DFT results

MACE-MPA-0 (machine-learned potential) gives Cu3Ag in P6_3/mmc a Hill shear modulus of 32.87 GPa, a Young's modulus (Voigt–Reuss–Hill average) of 90.01 GPa, an elastic tensor component C11 of 161.4 GPa, an elastic tensor component C12 of 106.6 GPa, an elastic tensor component C13 of 75.99 GPa and an elastic tensor component C33 of 193.6 GPa. vdW-DF-cx gives K2Ge2H4ICl in Pm a volume per atom of 23.4 Å³ per atom. HSE06 predicts that Pd4In3 in R-3 has a theoretical band gap Eg of 0.00 eV. OFR2 gives TaAl2 in Fddd (remark: doubtful: it includes the strain energy of another functional's geometry) a ΔE relative to P6422 of -24.79 meV atom⁻¹. rev-vdW-DF2 gives Bi3SbS2Te4 in R3m (-3.6% biaxial strain in the (0001) plane, other dimensions held) (remark: doubtful: two programs disagree under rev-vdW-DF2) a strain energy Es of 27.18 meV atom⁻¹. PBEsol gives TaW2Ti4Mo2 in C2/m a heat of formation of -0.06 eV per atom. PET-OMat-S (machine-learned potential) gives TiWMo2Co12 in P-6m2 an elastic tensor component C44 of 105.9 GPa, a Poisson's ratio (Hill) of 0.270, a vL (polycrystal) of 6.116 km/s, a transverse acoustic velocity vT in polycrystalline form of 3.435 km/s and an elastic Debye temperature θD of 504.7 K. HSE06 gives HfFeAl5 in P4/mmm (at 5 GPa) a theoretical band gap Eg of 0.00 eV. HSE06 predicts that BaCaRuInO6 in F-43m (remark: not the ground state) has a volume per atom of 13.2 Å³ per atom. rev-vdW-DF2 predicts that Ge2SnSe2Te2 in C2/m has an average DOS within approximately ±0.2 eV of the Fermi level of 0.405 states/eV per atom. r2SCAN gives cubic perovskite LaCuO3 (under an applied pressure of 16 GPa) an average DOS within approximately ±0.2 eV of the Fermi level of 0.203 states/eV per atom. r2SCAN predicts that ordered Sr0.25Ba0.75Au in P3m1 (at the lattice parameters of SrCa3Au4) has an elastic tensor component C33 of 10.62 GPa, an elastic tensor component C44 of 13.06 GPa, a Poisson's ratio (Hill) of 0.340, a vL (polycrystal) of 2.132 km/s, a transverse acoustic velocity vT in polycrystalline form of 1.050 km/s and an elastic Debye temperature θD of 112.2 K. As measured, unstrained FePt3 (Cu3Au type, Pm-3m) has an ordered moment of 3.3 μB (for Fe, 0 K, saturation moment). PBEsol predicts that FePt3 in Cmcm (on the lattice of FeIr3) has an average DOS within approximately ±0.4 eV of the Fermi level of 1.038 states/eV per atom and a largest atomic spin magnetic moment of 3.043 μB. PBEsol+SOC predicts that Pu4SeS3 in Pm-3m (+2.4% biaxial strain in the (001) plane) has a net spin moment of 2.52 μB per atom. GFN1-xTB (tight binding) predicts that ordered GaSb0.25As0.75 in Cm (-1.5% [001] uniaxial strain) has a volume per atom of 25.1 Å³ per atom. PBEsol predicts that CdHgZn2S3Se in Cm has a harmonic mean of the directional hole effective masses of 0.234 mₑ.